Calculated properties

## tetragonal Ta₂Fe₅SiB₂ (space group P4/mbm)
r²SCAN results
absorption cross section per unit volume of a small sphere in water from 400 to 700 nm: 7.7 μm²/μm³
absorption cross section per unit volume of a small sphere in water from 700 to 1350 nm: 2.6 μm²/μm³